Si(111):H with one H per top Si, etch step (*Si)SiCl3 + HCl(g) → *SiH + SiCl4(g) (HCl breaking the last Si-Si back bond; once the site has reacted with 2 HCl), 1.15 nm² cell | HSE06-D3(BJ)//r2SCAN+rVV10 (remark: not checked against measurements) | adsorption energy before reaction (negative if bound): -0.21 eV | minimum ΔE_rxn over the sites sampled (separated reactants → separated products): -1.03 eV
GaN(0001) surface with hydrogen adatoms, reaction SiH2(g) + H* → SiH3* (insertion in a surface bond) at a surface Ga atom, H on three top atoms in four, 1.05 nm² cell | r2SCAN+rVV10 (remark: not checked against measurements; a structure isn't fully relaxed) | adsorption energy before reaction (negative if bound): -1.88 eV | reaction energy from separated reactants to product: -2.98 eV
NH2/NH-terminated a-Si3N4 (4.3 NH2 nm⁻², 4.3 NH nm⁻²), etch step (*N)3Si(NH2) + HF(g) → (*N)2SiF(NH2) + *NH (HF breaking the Si-N back bond), at the Si that starts bonded to N at 1.72, N at 1.75, N at 1.77 and N at 1.77 Å, whose 1.77 Å bond breaks, 1.16 nm² cell | HSE06-D3(BJ)//r2SCAN+rVV10 (remark: not checked against measurements; one patch of a glass that a learned potential made; one site of one small amorphous model; the surface is metastable, as it has a lower form) | reactant adsorption energy (negative if bound): -0.94 eV
Cl/Ge(111) at a coverage of one Cl on every top-layer Ge atom, etch step (*Ge)3GeCl + H2O(g) → (*Ge)3Ge(OH) + HCl(g) (H2O replacing Cl), 1.25 nm² cell | HSE06-D3(BJ)//r2SCAN+rVV10 (remark: not checked against measurements) | reactant adsorption energy (negative if bound): -0.12 eV | ΔE_rxn with reactants and products at infinite separation: 0.62 eV | reaction energy from separated reactants to adsorbed products: 0.34 eV | energy required to desorb the volatile reaction product: 0.28 eV
α-cristobalite SiO2(101) with 4.9 single silanols per nm², reaction O-H* + GaEt3 → O-GaEt2* + C2H6 (first ligand exchange), 1.63 nm² cell | rev-vdW-DF2//r2SCAN+rVV10 (remark: not checked against measurements) | adsorption energy before reaction (negative if bound): -0.83 eV | energy of the separated products relative to the separated reactants: -1.43 eV | reaction energy for the lowest-energy site found, between separated reactants and separated products: -1.78 eV | reaction energy from separated reactants to adsorbed products, before desorption: -1.73 eV | energy cost of desorbing the gaseous product from the surface: 0.31 eV
H-covered 4H-SiC(000-1) with bilayer steps, reaction SiHCl(g) + H* → SiH2Cl* (insertion in a surface bond) at a surface Si atom at a step's edge, 2.62 nm² cell | rev-vdW-DF2//r2SCAN+rVV10 (remark: not checked against measurements) | adsorption energy before reaction (negative if bound): -0.83 eV | reaction energy from separated reactants to product: -1.92 eV
fluorinated monoclinic HfO2(-111), with 18.3 F per nm², ligand transfer F* + AlCl(CH3)2 → CH3* + AlFCl(CH3), which hands CH3 to a top Hf atom (originally bonded to 5 F and 3 O; already with 2 CH3 in place of as many F), 1.31 nm² cell | ωB97M-V//r2SCAN+rVV10 (remark: not checked against measurements; the starting surface has a lower form; the surface is metastable, as it has a lower form) | adsorption energy before reaction (negative if bound): -1.48 eV
non-crystalline Ta2O5 with 4.7 surface OH per nm², reaction O-H* + AlMe2Cl → O-AlMeCl* + CH4 (first ligand exchange), 1.27 nm² cell | RPBE//r2SCAN+rVV10 (remark: not checked against measurements; one patch of a glass that a learned potential made; other bonds change too) | adsorption energy before reaction (negative if bound): -1.23 eV
otherwise clean InP(001) with the (2×4) mixed-dimer reconstruction, reaction AsH3(g) + CH3* → AsH2* + CH4(g) (exchange with a surface group; the molecule's H atom bonds to the surface group's C atom, and the rest of the molecule stays on the surface) at a surface In atom, a neighbouring P bears H, 2.77 nm² cell | r2SCAN+rVV10 (remark: not checked against measurements) | adsorption energy before reaction (negative if bound): -0.28 eV | energy of the separated products relative to the separated reactants: -1.09 eV | reaction energy from separated reactants to adsorbed products, before desorption: -1.21 eV | energy cost of desorbing the gaseous product from the surface: 0.12 eV
Si(001)-(2×1):H with one As atom in the nearest like top-layer position not directly bonded to the reaction site, which is itself not part of the H coverage, reaction Ge2H6(g) → GeH3* + GeH3* (dissociative adsorption) at the two atoms of one dimer (bare Si and bare Si), no H on As, 2.36 nm² cell | rev-vdW-DF2//r2SCAN+rVV10 (remark: not checked against measurements) | adsorption energy before reaction (negative if bound): -0.54 eV | reaction energy from separated reactants to product: -2.49 eV
clean W(110), reaction HfCl4 → HfCl3* + Cl* (dissociative adsorption), 1.13 nm² cell | rev-vdW-DF2//r2SCAN+rVV10 (remark: not checked against measurements) | adsorption energy before reaction (negative if bound): -2.74 eV | reaction energy from separated reactants to product: -2.63 eV | reaction energy relative to the separated reactants, product at the best site found: -2.79 eV
surface-hydroxylated α-Al2O3(0001) with 15.3 OH_br per nm², etch step *Al + *OH + HCl(g) → *Al-Cl + H2O(g) (HCl turning OH into H2O), 1.37 nm² cell | r2SCAN+rVV10 (remark: not checked against measurements) | adsorption energy before reaction (negative if bound): -0.50 eV | ΔE (separated reactants → separated products): 0.36 eV
fluorinated β-Ga2O3(010) with 11.6 F/nm², ligand transfer F* + GaCl3 → Cl* + GaFCl2, which hands Cl to a top Ga atom (originally bonded to 3 F and 2 O), 1.37 nm² cell | r2SCAN+rVV10 (remark: not checked against measurements; the surface is metastable, as it has a lower form) | adsorption energy before reaction (negative if bound): -2.00 eV | reaction energy from the separated reactants to the adsorbed products, before desorption: -1.54 eV
clean Si(001) 2×1, reaction BH3(g) → BH2* + H* (dissociative adsorption; BH2 goes to the Si atom and H to the P atom) at the two atoms of one dimer (bare Si and bare P), 2.36 nm² cell | RPBE//r2SCAN+rVV10 (remark: not checked against measurements) | adsorption energy before reaction (negative if bound): -1.23 eV | reaction energy from separated reactants to product: -0.74 eV
clean GaAs(001)-c(4×4)β, reaction PH2C(CH3)3(g) → PHC(CH3)3* + H* (dissociative adsorption) at the two atoms of one dimer (bare As and bare As), the dimer is the middle one of its block, 1.28 nm² cell | RPBE//r2SCAN+rVV10 (remark: not checked against measurements) | adsorption energy before reaction (negative if bound): 0.24 eV | reaction energy relative to the separated reactants, product at the best site found: 0.56 eV
hydroxylated wurtzite ZnO(0001), OH_br density = 5.6 nm⁻² (br = bridging), reaction O-ZnEt* + O3 → O-Zn(OOOEt)* (oxidant's insertion; following O-H* + ZnEt2 → O-ZnEt* + C2H6; the grafted Zn is bonded to one O and one OH of the surface), 1.08 nm² cell | RPBE//r2SCAN+rVV10 (remark: not checked against measurements; an electron probably moves on adsorption; its electronic state is in doubt; the polar slab has an unscreened field; the surface has already gained unpaired spins) | adsorption energy before reaction (negative if bound): -0.58 eV